Task: estimate the r2SCAN result for Zr<sub>3</sub>CoC (No. 63).
Answer: net magnetization 0.00 μB per atom

Task: estimate the r2SCAN result for CaLa<sub>2</sub>Ir (No. 160).
Answer: net magnetization 0.00 μB per atom

Q: What does r²SCAN+U give for Ag<sub>2</sub>GaCrO<sub>4</sub> (No. 164)?
A: The net magnetization is 0.00 μB per atom.

Task: estimate the r2SCAN result for Li4Sc3USe8 (R-3m, #166).
Answer: net magnetization 0.19 μB per atom